Computed values

Q: What does r2SCAN+rVV10 give for a bilayer of α-In2Se3-type Al2Se3 (fourfold side down) in AbBcA CbBaC stacking (sites labeled bottom to top, uppercase for anions and lowercase for cations) (remark: not checked against measurements; rough, as the gap is nearly or fully closed)?
A: The energy relative to AbBcA BaAcB stacking is 2.01 meV per unit cell, the electrostatic potential step (vacuum above minus below) is -3815.5 mV and the electron transfer from the lower layer to the upper is -1.63 ×10¹² cm⁻².